Relaxed structures from a DFT study of these cases:
- C on Ga's site with added H near the interface of Si3N4 on the polar faces of GaN
- C on Ga's site near the interface of Si3N4 on the polar faces of GaN

They can include metastable forms and reference structures, such as a clean host or a free molecule. Learned potentials proposed many of the starting structures, and made any amorphous part.

A periodic cell (CGa74H22N146Si50, charge -1, net moment 1 μB), relaxed in r2SCAN:
293
Lattice="11.4786 0 0 -0.4415 11.4701 0 -0.2932 -0.2245 23.9293" pbc="T T T"
H 7.286 10.263 0.019
N 10.169 1.221 0.444
N 0.036 6.618 0.543
N 9.187 4.394 0.684
N 1.693 0.414 0.835
N 7.003 1.945 0.792
N 3.845 2.7 0.843
N 0.768 3.555 0.837
N 6.141 4.963 0.771
N 2.174 8.838 0.832
N 10.548 9.619 0.786
N 4.306 11.079 0.778
N 3.064 5.756 0.861
N 8.312 7.337 0.929
N 5.272 8.061 0.895
N 7.431 10.383 1.01
Ga 8.746 2.479 1.26
Ga 9.245 10.955 1.328
Ga 6.54 0.251 1.447
Ga 0.412 1.661 1.365
Ga 5.702 3.148 1.414
Ga 10.954 4.857 1.425
Ga 4.758 6.242 1.42
Ga 1.791 7.009 1.369
Ga 10.143 7.823 1.357
Ga 0.85 10.166 1.395
Ga 3.376 0.885 1.463
Ga 2.59 4.068 1.476
Ga 7.853 5.542 1.471
Ga 3.924 9.322 1.492
Ga 7.007 8.595 1.565
N 0.366 1.702 3.343
N 8.811 2.462 3.273
N 10.978 4.793 3.342
N 10.119 7.812 3.313
N 9.236 10.903 3.303
N 6.548 0.162 3.4
N 3.48 0.913 3.412
N 5.666 3.221 3.371
N 2.58 3.966 3.413
N 7.888 5.511 3.384
N 4.827 6.281 3.383
N 1.706 7.057 3.352
N 3.92 9.333 3.409
N 0.825 10.091 3.365
N 7.016 8.581 3.464
Ga 1.69 0.411 4.015
Ga 10.105 1.194 4.017
Ga 7.027 1.959 3.976
Ga 3.913 2.697 4.041
Ga 0.815 3.466 4.011
Ga 9.223 4.223 3.992
Ga 6.113 4.991 4.026
Ga 3.037 5.771 3.992
Ga -0.039 6.562 4.022
Ga 8.363 7.298 4.024
Ga 2.132 8.83 4.032
Ga 10.544 9.61 3.994
Ga 7.474 10.395 4.023
Ga 5.241 8.049 4.06
Ga 4.358 11.124 4.062
N 7.028 1.94 5.942
N 9.232 4.207 5.935
N 3.041 5.75 5.948
N 10.545 9.588 5.946
N 1.695 0.397 5.987
N 10.109 1.155 5.981
N 3.917 2.691 5.988
N 0.826 3.442 5.963
N 6.129 4.98 5.958
N -0.045 6.52 5.959
N 8.355 7.288 5.952
N 5.242 8.048 5.985
N 2.144 8.832 5.976
N 7.48 10.372 5.968
N 4.361 11.117 6
Ga 6.58 0.16 6.618
Ga 3.457 0.911 6.64
Ga 8.787 2.426 6.623
Ga 5.691 3.194 6.609
Ga 2.589 3.969 6.614
Ga 10.996 4.723 6.595
Ga 7.903 5.493 6.568
Ga 4.806 6.251 6.605
Ga 1.735 7.035 6.593
Ga 10.117 7.813 6.61
Ga 7.023 8.579 6.584
Ga 3.915 9.326 6.617
Ga 0.386 1.668 6.667
Ga 0.811 10.087 6.671
Ga 9.243 10.838 6.672
N 11.015 4.7 8.536
N 7.904 5.475 8.484
N 4.817 6.233 8.543
N 1.754 7.027 8.523
N 10.131 7.791 8.532
N 7.019 8.586 8.504
N 3.924 9.311 8.545
N 6.567 0.148 8.569
N 3.451 0.906 8.591
N 0.388 1.645 8.643
N 8.794 2.404 8.577
N 5.682 3.18 8.556
N 2.587 3.955 8.57
N 0.815 10.061 8.643
N 9.264 10.789 8.637
Ga 9.226 4.227 9.144
Ga -0.025 6.514 9.097
Ga 8.348 7.282 9.146
Ga 5.272 8.033 9.14
Ga 7.014 1.927 9.216
Ga 3.912 2.692 9.226
Ga 6.161 4.966 9.173
Ga 3.045 5.741 9.199
Ga 2.175 8.797 9.227
Ga 7.466 10.345 9.224
Ga 4.341 11.092 9.187
Ga 1.712 0.36 9.316
Ga 10.095 1.1 9.295
Ga 0.843 3.434 9.269
Ga 10.568 9.483 9.437
N 0.077 6.462 11.004
N 8.282 7.302 10.981
N 9.22 4.269 11.068
N 6.163 4.931 11.12
N 3.05 5.739 11.139
N 5.273 8.007 11.063
N 4.283 11.073 11.127
N 7.004 1.934 11.182
N 3.905 2.711 11.181
N 2.275 8.768 11.164
N 7.385 10.386 11.169
N 1.739 0.365 11.303
N 10.047 1.084 11.252
N 0.833 3.437 11.271
H 10.872 7.169 11.298
N 10.9 9.279 11.393
Ga 7.065 8.537 11.646
Ga 6.47 0.138 11.736
Ga 8.792 2.504 11.748
Ga 10.97 4.784 11.671
Ga 7.914 5.636 11.687
Ga 4.844 6.223 11.69
Ga 4.013 9.247 11.739
Ga 5.678 3.196 11.777
Ga 1.752 7.021 11.791
Ga 3.502 0.934 11.869
Ga 0.343 1.607 11.903
Ga 2.611 4.007 11.918
Ga 1.063 10.012 12.02
Ga 8.988 10.882 12.182
C 10.032 9.249 12.513
H 0.231 1.508 13.449
H 3.817 1.166 13.477
N 10.012 8.106 13.463
N 6.073 0.054 13.576
N 8.91 3.025 13.589
N 10.775 5.33 13.568
N 8.134 5.903 13.62
N 5.027 6.128 13.599
N 6.96 8.365 13.569
N 1.427 7.191 13.7
N 4.083 8.707 13.748
N 2.942 4.302 13.79
N 5.545 3.175 13.855
H -0.01 4.724 14.039
Si 8.41 7.566 14.049
N 1.607 9.855 13.986
N 8.937 0.12 14.084
H 6.519 3.401 14.091
Si 9.145 4.668 14.082
Si -0.22 7.007 14.147
H 4.299 9.65 14.111
Si 5.513 7.64 14.18
Si 4.548 4.683 14.344
H 0.399 2.733 14.398
Si 2.416 8.377 14.476
Si 5.491 1.379 14.562
H 9.251 11.081 14.592
Si 6.887 11.28 14.693
Si 8.75 1.817 14.787
N 0.521 3.459 15.113
Si 2.155 3.935 15.247
Si 0.882 10.639 15.248
N 7.149 1.477 15.336
N 1.489 0.848 15.517
N 9.195 4.4 15.747
N 10.655 10.682 15.685
N 3.34 2.76 15.849
N 8.486 7.969 15.791
N 4.598 0.468 15.924
N -0.403 6.892 15.935
N 5.701 7.675 15.902
N 6.537 10.219 15.947
N 10.061 1.898 15.952
N 4.689 4.853 16.083
Si 10.601 3.517 16.155
N 2.808 8.067 16.167
Si -0.136 0.847 16.282
Si 2.985 1.201 16.296
H 9.057 5.19 16.364
N 1.939 5.295 16.369
Si 7.036 8.636 16.415
Si 9.794 7.657 16.852
Si 4.38 7.949 16.898
N 1.286 10.064 16.896
Si 5.227 10.891 16.935
H 6.372 2.073 17.043
Si 4.513 3.365 16.979
Si 0.482 5.825 17.091
Si 3.427 5.42 17.189
Si -0.364 10.239 17.301
N 11.071 4.269 17.589
Si 2.501 9.186 17.594
N 4.237 9.589 17.553
N 5.663 2.379 17.722
H 6.798 6.072 17.816
N 2.564 1.382 17.943
N 10.296 8.957 17.936
N -0.154 0.352 18.009
N 9.386 6.486 18.039
N 4.055 6.716 18.094
N 7.095 8.791 18.138
N 6.843 0.147 18.178
N 3.468 4.031 18.194
H 2.009 0.647 18.352
N 0.595 6.792 18.549
H 8.75 2.174 18.645
Si 7.924 6.023 18.761
Si 2.653 2.761 18.942
Si 7.365 10.385 18.872
Si 10.064 3.922 19.029
Si 5.909 1.301 19.146
N 9.645 2.242 19.125
N 8.351 4.46 19.312
Si 10.557 6.549 19.329
N 2.096 8.869 19.332
Si 10.355 0.715 19.421
N 8.969 10.702 19.506
Si 10.101 9.323 19.639
Si 6.499 8.145 19.701
Si 4.266 6.296 19.813
N 4.969 -0.04 19.949
Si 1.589 7.288 19.924
N 1.274 3.047 19.966
N 3.79 2.331 20.136
N 10.922 5.02 20.054
N 5.416 4.923 20.166
N 7.495 6.877 20.226
N 2.548 5.881 20.259
N 9.891 7.79 20.299
N 4.892 7.94 20.262
N 6.633 9.771 20.307
N 6.394 2.503 20.359
Si 7.111 4.07 20.421
N 2.136 0.334 20.512
Si 1.108 4.676 20.604
N -0.036 9.905 20.6
Si 1.711 10.078 20.583
Si 3.769 0.762 20.795
Si 4.89 3.388 20.758
Si 4.775 9.753 20.794
N 10.984 0.949 21.137
Si 1.124 1.613 21.055
H -0.394 10.72 21.115
Si 8.69 7.383 21.456
H 0.149 8.242 21.518
N 0.692 7.379 21.555
N 3.133 9.884 21.672
Si 7.254 10.106 21.908
N 8.359 0.294 22.152
N 7.366 4.314 22.166
N 0.763 4.836 22.315
N 8.2 8.756 22.308
N 4.521 3.641 22.421
N 9.541 6.036 22.358
N 5.526 10.155 22.396
H 7.566 0.823 22.537
N 4.078 0.943 22.473
Si 9.803 1.262 22.505
N 1.679 2.31 22.537
N 10.124 3.039 22.522
H 5.5 6.119 22.582
Si -0.169 6.245 22.646
Si 8.97 4.4 22.837
Si 0.384 3.357 23.045
Si 5.794 4.719 22.953
Si 4.048 10.828 22.957
Si 3.432 2.407 23.052
H 1.934 8.614 23.739
H 10.185 9.381 23.695
H 7.966 7.252 23.847
H 5.019 7.888 23.804

A periodic cell (CGa74H22N146Si50, charge +2), relaxed in r2SCAN:
293
Lattice="11.4786 0 0 -0.4415 11.4701 0 -0.2932 -0.2245 23.9293" pbc="T T T"
H 7.243 10.301 0.021
N 10.161 1.222 0.442
N 0.032 6.62 0.547
N 9.184 4.394 0.685
N 1.688 0.421 0.846
N 6.992 1.957 0.793
N 3.841 2.704 0.843
N 0.763 3.556 0.838
N 6.131 4.971 0.766
N 2.169 8.847 0.828
N 10.539 9.625 0.784
N 4.304 11.084 0.783
N 3.06 5.763 0.861
N 8.306 7.343 0.926
N 5.263 8.068 0.884
N 7.418 10.397 1.011
Ga 8.736 2.489 1.243
Ga 0.404 1.669 1.35
Ga 10.135 7.829 1.342
Ga 9.233 10.962 1.309
Ga 6.529 0.267 1.442
Ga 5.693 3.162 1.405
Ga 10.95 4.861 1.414
Ga 4.753 6.252 1.408
Ga 1.789 7.017 1.353
Ga 0.843 10.17 1.379
Ga 3.376 0.893 1.452
Ga 2.585 4.075 1.462
Ga 7.845 5.547 1.453
Ga 6.996 8.604 1.542
Ga 3.92 9.329 1.483
N 0.356 1.728 3.331
N 8.794 2.49 3.265
N 10.968 4.812 3.335
N 1.699 7.073 3.342
N 10.106 7.83 3.313
N 9.22 10.923 3.3
N 6.53 0.186 3.398
N 3.477 0.935 3.405
N 5.655 3.245 3.369
N 2.573 3.987 3.407
N 7.874 5.53 3.373
N 4.817 6.304 3.381
N 6.998 8.599 3.449
N 3.914 9.352 3.406
N 0.815 10.108 3.366
Ga 1.684 0.443 3.964
Ga 10.091 1.23 3.971
Ga 7.013 1.983 3.952
Ga 3.904 2.721 4.021
Ga 0.807 3.493 3.986
Ga 9.21 4.252 3.97
Ga 6.102 5.014 4.01
Ga 3.03 5.79 3.971
Ga -0.042 6.578 3.989
Ga 8.339 7.316 3.988
Ga 5.23 8.069 4.048
Ga 2.131 8.843 3.997
Ga 10.529 9.63 3.958
Ga 7.447 10.412 3.982
Ga 4.344 11.144 4.048
N 10.095 1.217 5.947
N 7.009 1.97 5.933
N 0.817 3.483 5.949
N 9.216 4.256 5.928
N 3.029 5.786 5.944
N -0.048 6.545 5.942
N 8.325 7.318 5.931
N 7.441 10.397 5.943
N 1.693 0.448 5.951
N 3.905 2.726 5.979
N 6.114 5.013 5.956
N 5.23 8.078 5.989
N 2.145 8.851 5.956
N 10.526 9.623 5.958
N 4.342 11.143 6.001
Ga 10.088 7.802 6.51
Ga 0.846 10.139 6.543
Ga 9.186 10.919 6.539
Ga 6.556 0.195 6.591
Ga 3.451 0.953 6.612
Ga 0.382 1.713 6.612
Ga 8.76 2.48 6.579
Ga 5.676 3.228 6.584
Ga 2.582 4.006 6.587
Ga 10.984 4.753 6.566
Ga 7.88 5.529 6.553
Ga 4.791 6.281 6.589
Ga 1.725 7.064 6.572
Ga 7.005 8.607 6.566
Ga 3.905 9.353 6.604
N 8.766 2.469 8.545
N 5.67 3.219 8.544
N 11.001 4.751 8.528
N 7.885 5.539 8.489
N 4.799 6.272 8.544
N 1.73 7.075 8.527
N 10.101 7.807 8.483
N 7.007 8.619 8.512
N 6.551 0.178 8.566
N 3.438 0.947 8.581
N 0.388 1.698 8.604
N 2.58 4.003 8.556
N 3.891 9.342 8.556
N 0.828 10.126 8.575
N 9.199 10.897 8.555
Ga 10.524 9.596 8.796
Ga 9.208 4.283 9.109
Ga -0.032 6.551 9.076
Ga 5.246 8.065 9.127
Ga 10.09 1.21 9.198
Ga 6.993 1.965 9.183
Ga 3.903 2.737 9.203
Ga 0.844 3.487 9.228
Ga 6.139 5 9.154
Ga 3.03 5.782 9.186
Ga 8.322 7.325 9.16
Ga 2.142 8.837 9.215
Ga 7.432 10.377 9.195
Ga 4.32 11.129 9.166
Ga 1.702 0.424 9.273
N 9.214 4.335 11.046
N 0.007 6.557 11.01
N 8.35 7.365 11.026
N 6.155 4.969 11.115
N 3.013 5.803 11.142
N 5.252 8.043 11.069
N 4.265 11.091 11.115
N 10.065 1.231 11.153
N 6.996 1.953 11.163
N 3.899 2.758 11.164
N 0.842 3.498 11.245
N 2.138 8.845 11.197
N 7.427 10.4 11.181
N 1.707 0.41 11.272
H 10.681 7.136 11.269
Ga 10.972 4.816 11.636
Ga 6.446 0.161 11.728
Ga 8.758 2.59 11.695
Ga 7.903 5.666 11.664
Ga 4.821 6.245 11.696
Ga 7.048 8.543 11.66
Ga 3.972 9.271 11.732
Ga 5.672 3.221 11.772
Ga 1.707 7.054 11.806
Ga 3.505 0.992 11.858
Ga 0.353 1.703 11.876
Ga 2.616 4.051 11.924
Ga 8.944 11.173 12.027
N 10.505 9.807 12.212
Ga 1.19 10.191 12.17
C 10.279 8.856 12.923
H 3.692 1.109 13.443
H 0.208 1.488 13.408
N 6.093 0.045 13.569
N 8.954 2.977 13.554
N 10.82 5.236 13.579
N 8.147 5.814 13.62
N 5.027 6.115 13.602
N 6.972 8.308 13.585
N 1.451 7.162 13.739
N 10.064 7.882 13.658
N 4.084 8.701 13.747
N 2.95 4.297 13.798
N 5.567 3.149 13.866
N 8.997 0.046 13.988
H -0.004 4.54 14.017
N 1.642 9.834 14.032
H 6.541 3.392 14.085
Si 9.175 4.589 14.09
H 4.3 9.643 14.114
Si 8.284 7.401 14.176
Si 5.488 7.624 14.2
Si -0.073 6.749 14.329
H 0.45 2.657 14.45
Si 4.556 4.664 14.36
Si 2.453 8.35 14.523
H 9.313 11.032 14.529
Si 5.578 1.369 14.609
Si 6.928 11.227 14.662
Si 8.813 1.774 14.756
N 0.547 3.422 15.123
N 7.237 1.423 15.314
Si 2.183 3.905 15.266
Si 0.923 10.615 15.305
N 1.516 0.82 15.523
N 9.224 4.337 15.749
N 10.684 10.63 15.678
N 3.375 2.74 15.843
N 8.493 7.891 15.829
N 4.649 0.462 15.92
N 10.102 1.844 15.92
N 5.711 7.659 15.908
N 6.585 10.192 15.937
N -0.378 6.786 16.017
N 4.708 4.84 16.088
Si 10.631 3.461 16.184
N 2.826 8.032 16.189
Si -0.11 0.799 16.3
Si 3.021 1.186 16.3
H 9.044 5.102 16.388
N 1.951 5.261 16.388
Si 7.043 8.613 16.452
Si 9.809 7.586 16.914
Si 4.399 7.923 16.927
N 1.299 10.02 16.921
Si 5.266 10.874 16.949
Si 4.54 3.348 16.992
H 6.433 2.08 17.089
Si 3.447 5.399 17.208
Si 0.513 5.731 17.188
Si -0.358 10.192 17.318
N 4.256 9.573 17.544
N 11.087 4.202 17.622
Si 2.524 9.16 17.637
N 5.69 2.366 17.732
H 6.82 6.034 17.828
N 2.583 1.36 17.935
N 10.301 8.909 17.943
N -0.149 0.308 18.007
N 9.4 6.422 18.077
N 4.074 6.693 18.111
N 6.853 0.124 18.183
N 3.484 4.004 18.194
N 7.101 8.766 18.154
H 2.058 0.611 18.362
N 0.608 6.747 18.592
H 8.722 2.135 18.713
Si 7.927 5.978 18.797
Si 2.674 2.732 18.949
Si 7.374 10.363 18.894
N 9.65 2.197 19.121
Si 10.064 3.874 19.07
Si 5.904 1.275 19.17
N 8.361 4.417 19.338
Si 10.364 0.677 19.436
Si 10.569 6.502 19.38
N 2.112 8.839 19.351
N 8.983 10.665 19.506
Si 6.508 8.118 19.73
Si 10.108 9.288 19.661
Si 4.285 6.266 19.841
N 4.975 -0.079 19.953
N 1.303 3.021 19.975
Si 1.609 7.26 19.963
N 3.833 2.287 20.109
N 10.936 4.971 20.078
N 5.432 4.891 20.167
N 7.503 6.85 20.244
N 2.569 5.851 20.277
N 9.896 7.759 20.316
N 4.9 7.915 20.277
N 6.643 9.746 20.321
N 6.411 2.465 20.38
Si 7.121 4.031 20.446
N 2.144 0.312 20.507
Si 1.132 4.645 20.627
N -0.027 9.88 20.603
Si 1.721 10.058 20.599
Si 3.777 0.73 20.8
Si 4.903 3.358 20.765
Si 4.782 9.727 20.813
N 10.993 0.924 21.14
Si 1.133 1.588 21.063
H -0.386 10.696 21.117
Si 8.695 7.359 21.478
H 0.163 8.224 21.528
N 0.703 7.359 21.566
N 3.138 9.868 21.685
Si 7.262 10.088 21.924
N 8.364 0.278 22.143
N 7.365 4.299 22.178
N 0.776 4.822 22.329
N 8.208 8.738 22.32
N 4.515 3.631 22.417
N 9.549 6.017 22.364
N 5.532 10.14 22.409
H 7.561 0.822 22.483
N 4.08 0.932 22.474
Si 9.802 1.25 22.505
N 1.678 2.291 22.543
N 10.123 3.024 22.518
H 5.493 6.114 22.566
Si -0.163 6.228 22.657
Si 8.971 4.385 22.84
Si 5.786 4.717 22.948
Si 0.382 3.342 23.047
Si 4.053 10.821 22.965
Si 3.43 2.397 23.052
H 1.933 8.625 23.735
H 10.176 9.384 23.691
H 7.96 7.267 23.843
H 5.004 7.894 23.794

A periodic cell (CGa74H22N146Si50), relaxed in r2SCAN:
293
Lattice="11.4786 0 0 -0.4415 11.4701 0 -0.2932 -0.2245 23.9293" pbc="T T T"
H 7.25 10.291 0.018
N 10.165 1.224 0.441
N 0.034 6.62 0.544
N 9.186 4.396 0.682
N 1.689 0.42 0.838
N 6.996 1.955 0.79
N 3.841 2.705 0.841
N 0.766 3.557 0.835
N 6.136 4.97 0.765
N 2.169 8.844 0.827
N 10.542 9.623 0.781
N 4.304 11.083 0.78
N 3.06 5.761 0.859
N 8.307 7.342 0.923
N 5.265 8.066 0.884
N 7.421 10.394 1.007
Ga 8.74 2.487 1.246
Ga 10.137 7.827 1.345
Ga 9.236 10.962 1.312
Ga 6.531 0.263 1.443
Ga 0.407 1.668 1.354
Ga 5.695 3.159 1.406
Ga 10.952 4.861 1.417
Ga 4.754 6.249 1.41
Ga 1.789 7.015 1.359
Ga 0.845 10.17 1.383
Ga 3.375 0.891 1.453
Ga 2.586 4.073 1.467
Ga 7.848 5.546 1.458
Ga 6.999 8.602 1.546
Ga 3.92 9.328 1.484
N 0.359 1.72 3.333
N 8.799 2.481 3.263
N 10.971 4.806 3.336
N 1.699 7.068 3.346
N 10.11 7.824 3.309
N 9.224 10.917 3.295
N 6.533 0.179 3.395
N 3.474 0.928 3.404
N 5.656 3.237 3.365
N 2.573 3.981 3.408
N 7.877 5.523 3.374
N 4.818 6.296 3.378
N 7.002 8.593 3.45
N 3.913 9.345 3.403
N 0.818 10.103 3.362
Ga 1.684 0.432 3.986
Ga 10.095 1.218 3.987
Ga 7.016 1.976 3.96
Ga 3.905 2.712 4.031
Ga 0.808 3.484 3.999
Ga 9.214 4.241 3.978
Ga 6.102 5.006 4.015
Ga 3.03 5.784 3.983
Ga -0.043 6.573 4.004
Ga 8.347 7.31 4
Ga 5.23 8.062 4.05
Ga 2.129 8.839 4.013
Ga 10.533 9.624 3.969
Ga 7.454 10.407 3.993
Ga 4.345 11.137 4.053
N 7.013 1.961 5.93
N 9.221 4.237 5.925
N 3.029 5.774 5.946
N -0.052 6.538 5.949
N 8.334 7.306 5.935
N 10.53 9.612 5.944
N 7.451 10.389 5.943
N 1.689 0.429 5.964
N 10.098 1.197 5.953
N 3.905 2.712 5.981
N 0.816 3.469 5.955
N 6.113 5.001 5.952
N 5.228 8.067 5.98
N 2.14 8.845 5.964
N 4.343 11.132 5.996
Ga 10.095 7.811 6.548
Ga 6.559 0.185 6.599
Ga 3.45 0.936 6.63
Ga 0.38 1.696 6.642
Ga 8.767 2.46 6.598
Ga 5.677 3.216 6.598
Ga 2.581 3.992 6.605
Ga 10.984 4.743 6.585
Ga 7.884 5.511 6.555
Ga 4.793 6.271 6.602
Ga 1.724 7.054 6.589
Ga 7.005 8.597 6.568
Ga 3.906 9.343 6.616
Ga 0.828 10.121 6.594
Ga 9.202 10.893 6.579
N 5.669 3.202 8.546
N 11.001 4.738 8.534
N 7.886 5.505 8.475
N 4.802 6.259 8.545
N 1.732 7.057 8.53
N 10.103 7.807 8.505
N 7.003 8.606 8.492
N 6.548 0.171 8.554
N 3.437 0.927 8.584
N 0.385 1.677 8.619
N 8.772 2.444 8.551
N 2.578 3.984 8.563
N 3.9 9.329 8.552
N 0.819 10.102 8.605
N 9.209 10.869 8.567
Ga 10.522 9.578 8.988
Ga 9.208 4.259 9.134
Ga -0.036 6.541 9.102
Ga 8.308 7.298 9.149
Ga 6.998 1.949 9.203
Ga 3.901 2.716 9.221
Ga 6.142 4.984 9.169
Ga 3.033 5.766 9.201
Ga 5.257 8.054 9.153
Ga 2.157 8.819 9.242
Ga 7.427 10.363 9.202
Ga 4.325 11.114 9.185
Ga 1.706 0.404 9.318
Ga 10.086 1.177 9.256
Ga 0.838 3.468 9.255
N 0.026 6.54 11.02
N 8.292 7.305 10.985
N 9.211 4.298 11.058
N 6.147 4.942 11.117
N 3.025 5.773 11.144
N 5.273 8.03 11.078
N 7.409 10.393 11.141
N 4.282 11.08 11.122
N 10.048 1.16 11.192
N 6.997 1.943 11.168
N 3.895 2.729 11.173
N 2.197 8.81 11.19
N 1.726 0.377 11.291
N 0.831 3.475 11.255
H 10.741 7.155 11.32
Ga 6.478 0.141 11.727
Ga 8.782 2.53 11.725
Ga 10.963 4.808 11.658
Ga 7.896 5.638 11.688
Ga 4.833 6.24 11.698
Ga 7.099 8.555 11.688
Ga 3.988 9.257 11.746
Ga 5.668 3.199 11.776
Ga 1.73 7.043 11.816
Ga 3.497 0.947 11.87
Ga 0.339 1.643 11.88
Ga 2.61 4.025 11.923
N 10.675 9.725 11.98
Ga 9.052 10.908 12.044
Ga 1.066 10.069 12.142
C 9.798 9.039 12.745
H 0.227 1.512 13.425
H 3.763 1.128 13.456
N 6.098 0.033 13.566
N 8.941 2.998 13.572
N 10.8 5.288 13.574
N 8.13 5.848 13.624
N 5.022 6.103 13.603
N 10.023 7.982 13.581
N 6.955 8.312 13.595
N 1.459 7.168 13.734
N 2.949 4.283 13.795
N 4.091 8.685 13.758
N 5.563 3.146 13.864
N 8.991 0.084 14.015
H -0.003 4.641 14.026
N 1.671 9.846 14.044
H 6.537 3.388 14.084
Si 9.159 4.627 14.085
Si 8.37 7.486 14.115
H 4.314 9.627 14.12
Si -0.152 6.905 14.225
Si 5.503 7.609 14.198
H 0.426 2.701 14.419
Si 4.554 4.656 14.353
Si 2.448 8.357 14.515
H 9.295 11.044 14.534
Si 5.565 1.358 14.584
Si 6.937 11.232 14.659
Si 8.803 1.776 14.756
N 0.538 3.441 15.12
N 7.214 1.432 15.318
Si 2.171 3.916 15.259
Si 0.927 10.622 15.293
N 1.515 0.833 15.525
N 9.216 4.37 15.748
N 10.69 10.651 15.688
N 8.486 7.917 15.827
N 4.639 0.466 15.921
N 10.091 1.868 15.936
N 3.362 2.751 15.854
N 5.706 7.654 15.916
N 6.574 10.198 15.94
N -0.382 6.845 15.975
N 4.706 4.842 16.088
Si 10.619 3.488 16.167
N 2.822 8.042 16.198
Si -0.112 0.82 16.288
Si 3.017 1.192 16.297
H 9.062 5.153 16.37
N 1.953 5.274 16.385
Si 7.042 8.613 16.434
Si 9.808 7.622 16.882
Si 4.397 7.932 16.922
N 1.307 10.051 16.932
Si 5.261 10.878 16.933
Si 4.534 3.354 16.988
H 6.409 2.071 17.063
Si 0.503 5.784 17.133
Si 3.445 5.406 17.2
Si -0.35 10.216 17.316
N 11.083 4.237 17.604
Si 2.525 9.172 17.623
N 4.259 9.581 17.554
N 5.688 2.371 17.729
H 6.815 6.053 17.825
N 2.591 1.365 17.942
N 10.308 8.932 17.944
N -0.146 0.331 18.011
N 9.402 6.455 18.063
N 4.074 6.698 18.112
N 6.859 0.132 18.181
N 3.487 4.016 18.201
N 7.098 8.776 18.15
H 2.051 0.62 18.355
H 8.755 2.153 18.645
N 0.61 6.768 18.574
Si 7.934 6.002 18.779
Si 2.67 2.744 18.944
Si 7.376 10.369 18.882
Si 10.07 3.899 19.045
N 9.65 2.22 19.124
Si 5.92 1.284 19.155
N 8.361 4.439 19.326
Si 10.363 0.696 19.424
Si 10.571 6.526 19.355
N 2.117 8.85 19.351
N 8.981 10.681 19.51
Si 10.112 9.305 19.65
Si 6.508 8.13 19.715
Si 4.281 6.278 19.83
Si 1.607 7.271 19.944
N 4.98 -0.058 19.955
N 1.291 3.032 19.967
N 3.807 2.312 20.133
N 10.934 4.994 20.067
N 5.431 4.906 20.173
N 7.505 6.863 20.237
N 2.564 5.862 20.274
N 9.902 7.774 20.312
N 4.902 7.926 20.277
N 6.643 9.758 20.317
N 6.406 2.482 20.37
Si 7.12 4.05 20.431
N 2.146 0.32 20.513
Si 1.125 4.659 20.613
N -0.025 9.891 20.605
Si 1.722 10.065 20.594
Si 3.779 0.748 20.798
Si 4.901 3.371 20.762
Si 4.785 9.739 20.805
N 10.992 0.938 21.137
Si 1.133 1.6 21.056
H -0.383 10.708 21.117
Si 8.698 7.372 21.466
H 0.163 8.232 21.525
N 0.705 7.369 21.565
N 3.142 9.875 21.683
Si 7.264 10.096 21.916
N 8.366 0.286 22.146
N 7.369 4.306 22.172
N 0.773 4.828 22.322
N 8.21 8.746 22.317
N 4.522 3.636 22.42
N 9.549 6.026 22.362
N 5.535 10.148 22.406
H 7.566 0.824 22.503
N 4.083 0.938 22.475
Si 9.806 1.257 22.499
N 1.68 2.3 22.539
N 10.125 3.032 22.52
H 5.5 6.12 22.574
Si -0.163 6.236 22.649
Si 8.973 4.394 22.835
Si 5.793 4.72 22.946
Si 3.433 2.403 23.048
Si 0.385 3.349 23.043
Si 4.055 10.825 22.96
H 1.931 8.619 23.734
H 10.177 9.383 23.689
H 7.962 7.264 23.84
H 5.008 7.893 23.794
